Computed values

With r²SCAN, we obtain for a Ga(Si) center in reidite (zirconium orthosilicate) (substitution level 1/10) a lattice parameter a of 4.762 Å, a c of 10.54 Å, an average distance from the dopant site to its 4 nearest neighbors of 1.837 Å and a volume change per atom of 1.048 %.
With r²SCAN, we obtain for cubic CrMnIrSi (F-43m, #216) a lattice parameter a of 6.045 Å.
With r²SCAN, we obtain for an Al(Ge) center in rhombohedral NiIn2GeO6 (R3, #146) (substitution level 1/4) a lattice parameter a of 5.230 Å, a c of 13.68 Å, an average distance from the dopant site to its 6 nearest neighbors of 1.946 Å and a volume change per atom of -1.200 %.
Calculations on orthorhombic Au4Cu3In (Fmmm, #69) with r²SCAN (remark: doubtful: the k-mesh, or the interpolation on it, may be too coarse) yield a lattice parameter a of 5.958 Å, a cell length b of 6.000 Å and a c of 14.11 Å.
Calculations on an Al(Ga) center (5-fold site) in monoclinic Sr3Mg3Ga8 (C2/m, #12) (substitution level 1/16) with r²SCAN yield a lattice parameter a of 14.54 Å, a cell length b of 10.02 Å, a c of 4.477 Å, an average distance from the dopant site to its 5 nearest neighbors of 2.705 Å and a volume change per atom of 0.311 %.
With r²SCAN, we obtain for Ta2MnOs (P4/mmm) a lattice parameter a of 3.099 Å, a c of 6.274 Å, a density ρ of 16.73 g cm⁻³, a ⟨d_NN⟩ of 2.670 Å and an average distance d_avg from Ta to the 14 nearest atoms of 2.874 Å.
With r²SCAN, we obtain for monoclinic YScTa2O8 (C2, #5) a lattice parameter a of 6.874 Å, a cell length b of 10.78 Å and a c of 5.006 Å.
Calculations on orthorhombic WMoRu5Ag (Amm2, #38) with r²SCAN yield a lattice parameter a of 4.377 Å, a cell length b of 5.528 Å, a c of 9.470 Å, a density ρ of 12.94 g cm⁻³, a ⟨d_NN⟩ of 2.674 Å and an average distance d_avg from Ag to the 12 nearest atoms of 2.738 Å.
Calculations on tetragonal Ti2SiAsTe2 (P-4m2, #115) with r²SCAN+D3(BJ) yield a lattice parameter a of 3.583 Å, a c of 9.677 Å, a density ρ of 6.067 g cm⁻³, a ⟨d_NN⟩ of 2.679 Å and an average spacing between adjacent layers of 9.677 Å.
With HSE, we obtain for a Rb(Cs) center in tetragonal CsKCl2F2 (I4mm, #107) (substitution level 1/5) a lattice parameter a of 4.025 Å, a c of 19.49 Å, an average distance from the dopant site to its 5 nearest neighbors of 2.806 Å and a volume change per atom of -1.894 %.
Calculations on K substituting for Cs in Cs2ZrBr5I (I4mm) (1 in 8) with r²SCAN yield a lattice parameter a of 7.856 Å, a c of 11.17 Å, an average distance from the dopant site to its 12 nearest neighbors of 3.894 Å and a volume change per atom of -1.079 %.
Calculations on tetragonal Sc4ZrPd5 (P4/mmm, #123) with r²SCAN yield a lattice parameter a of 3.264 Å, a c of 16.91 Å, a density ρ of 7.403 g cm⁻³, a ⟨d_NN⟩ of 2.852 Å and a shortest interatomic distance d_min of 2.843 Å.